Computed values

The (11-20) surface plane of Zn2SeTe (P3m1) (8.3 Å film) was studied in DFT-PBE, where its ionization energy equals 5.49 eV.
Within MACE-MPA-0 (machine-learned potential), Sb_Ge in GeSi11 (P3m1) (1 in 4) is found to have a substitution energy of 0.59 eV.
Sn_Ca⁰ in Ca2SnGe2 (P4/mbm) (30-atom cell, from the pure elements) was studied in DFT-PBEsol, where its defect formation energy equals 2.07 eV.
The (11-20) surface plane of trigonal Mg3Bi2 (4.7 Å film) was studied in hybrid DFT (HSE06), where its calculated band gap equals 1.47 eV. Measurements on Mg3Bi2 (amorphous) find an optical gap of 0.26 eV (film, 85 K, as deposited, unannealed, optical absorption).
Within DFT-PBE, Vac_H⁰ (10-fold site) in HfVH4 (R-3m) (24-atom cell, from the pure elements) is found to have a defect formation energy of 0.57 eV.
The (010) surface plane of GeSiO4 (Cmmm) (9.2 Å film) was studied in HSE06@PBE, where its calculated band gap equals 3.91 eV.
Within DFT-PBEsol, V_Cd⁰ in MgCdTe2 (P3m1) (36-atom cell) is found to have a mean outward shift of the defect site's first shell of neighbours of -0.261 Å and a largest shift of a host atom of 0.307 Å.
Within PW91, the (11-20) surface plane of PbSnSTe (R3m) (8.8 Å film) is found to have a calculated band gap of 0.95 eV.
Within hybrid DFT (HSE06), an atomically thin sheet of ScGe2SbS5 (P3m1) (1 layer) is found to have a calculated smallest direct gap of 1.229 eV.
HfTiN (Cmmm) was studied in PET-OMAD-S (machine-learned potential), where its shear modulus (Hill average) equals 124.0 GPa and its Young's modulus (Hill average) equals 306.5 GPa.
Within DFT-PBE, Heusler Co2MnGa (remark: doubtful) is found to have a density of states within about 0.2 eV of the Fermi level of 0.634 states/eV per atom and a spin polarisation near the Fermi level of 57.23 %.
NaAg3C2O6 (P-3m1) was studied in HSE03, where its calculated band gap equals 2.13 eV.
The (100) surface of HfIrSi2 (Pmn21) (4.0 Å film) was studied in revPBE, where its density of states within about 0.2 eV of the Fermi level equals 0.604 states/eV per atom.
Within MACE-MPA-0 (machine-learned potential), SrPbTiSnO6 (F-43m) is found to have a volume of 13.1 Å³/atom.
Within DFT (LDA), an atomically thin sheet of HfSTe (under +2% of biaxial strain in its plane) is found to have a calculated gap between filled and empty levels of 0.094 eV.
Within PBE+U, Mn substituting for Zn in MgZnO2 (R3m) (1 in 7) is found to have a net spin moment of the cell of 5 μB and a largest spin moment on one atom of 4.653 μB.
Al_N⁰ in Ti2AlN MAX phase (32-atom cell, from the pure elements) was studied in PET-MAD-S 1.6 (machine-learned potential), where its defect formation energy equals 9.05 eV.
Within DFT-PBEsol, La2SOTe (I-4m2) is found to have a density of 5.889 g/cm³, a mean distance to the nearest neighbour of 2.799 Å, a mean distance from O to its 4 nearest neighbours of 2.584 Å and a mean distance from S to its 4 nearest neighbours of 2.584 Å.
An atomically thin sheet of Sb2S3 (C2/m) (1 layer) was studied in PBEsol+D3(BJ), where its ionization energy equals 6.00 eV.
Within PBE+D3(BJ), an atomically thin sheet of Hf3Zr2S10 (C2/m) (2 layers) is found to have an electron affinity of 5.28 eV.
ZrSn3Si4S2O14 (Pm) was studied in DFT (r2SCAN), where its energy of formation equals -2.25 eV/atom.
An atomically thin sheet of SnSSe (Cm) (1 layer) was studied in r²SCAN+D3(BJ), where its hole mass (harmonic mean over directions) equals 0.403 m_e.
Cu_Ru in ReRuB4 (P-6m2) (1 in 4) was studied in DFT-PBEsol, where its density of states within about 0.4 eV of the Fermi level equals 0.209 states/eV per atom.
Within r²SCAN+rVV10, V_Mn⁰ in MnCl2 (Ccce) (24-atom cell) is found to have a net spin moment of the cell of 3 μB and a largest spin moment on one atom of 4.424 μB.
The (110) surface plane of cubic BSb (3.7 Å film) was studied in DFT-PBEsol, where its ionization energy equals 4.88 eV.
beta-InSe (P63/mmc) was studied in PBEsol+D3(BJ) (remark: doubtful: it includes the strain energy of another functional's geometry), where its energy of formation equals -0.42 eV/atom. As measured, InSe (phase not stated) has a formation enthalpy of -118 kJ/mol (298.15 K).
Within DFT (r2SCAN), H_i⁰ in hcp Mg (P63/mmc) (36-atom cell, from the pure elements) is found to have a defect formation energy of 0.10 eV.
Hf2GeSiO8 (C2/m) was studied in DFT-PBEsol, where its energy of formation equals -2.83 eV/atom.
Within LAK, a neutral Te-on-Sb antisite in a sheet of Sb2Te3 (35-atom cell, Te-rich) (remark: doubtful: it includes the strain energy of another functional's geometry) is found to have a defect formation energy of 1.23 eV.
The (110) surface of beta-cristobalite SiO2 (I-42d) (5.3 Å film) was studied in r²SCAN+D4, where its ionization energy equals 7.77 eV. Experimentally, SiO2 (amorphous) has an ionisation energy of 9.4 eV.
The (100) surface plane of In2Al3As5 (Imm2) (6.2 Å film) was studied in MS2, where its electron affinity equals 4.85 eV.
In3P2As (I-4m2) was studied in DFT-PBE (remark: without LO-TO splitting), where its top optical phonon equals 306 cm-1.